Simulation summary

1. NH$_2$/H-terminated Si(100)-(2×1) (one of each per dimer, all NH$_2$ on the same side of the dimer row), band of the symmetric N-H stretch of NH2 bonded to Si (4 modes per cell), slab model with a cell area of 1.2 nm²: DFT-PBEsol average interatomic distance in the bonds that stretch 1.024 angstrom
2. (101)-oriented alpha-cristobalite SiO$_2$ with 4.9 surface NH$_2$ sites per nm², band of the antisymmetric N-H stretch of weakly hydrogen-bonded NH2 bonded to Si (8 modes per cell), slab model with a cell area of 1.6 nm²: r²SCAN+rVV10 (remark: one of several forms of this termination) average interatomic distance in the bonds that stretch 1.010 angstrom, interatomic force constant along the bond axis, from the Cartesian Hessian 42.3 eV/Å²